Calculated properties

| Compound | Space group | System | Theory | Result |
|---|---|---|---|---|
| As2SSc3 | Immm | (010) surface plane, 5.3 Å thick film | PBEsol | surface energy 0.75 J/m2 |
| BaCa8Sr4 | C2/m | - | r2SCAN | mean atomic volume 48.7 Å^3/atom |